DFT results

Q: What does r2SCAN+U give for ZnFeGeO4 in P4_122?
A: The average volume of zinc atoms by Bader partitioning is 10.8 Å3, the average volume of iron atoms by Bader partitioning is 9.2 Å3, the average volume of germanium atoms by Bader partitioning is 6.2 Å3 and the average volume of oxygen atoms by Bader partitioning is 11.9 Å3.

Q: What does r2SCAN+rVV10 give for CdZnTe2 in R3m?
A: The average volume of cadmium atoms by Bader partitioning is 23.8 Å3, the average volume of zinc atoms by Bader partitioning is 17.6 Å3 and the average volume of tellurium atoms by Bader partitioning is 41.9 Å3.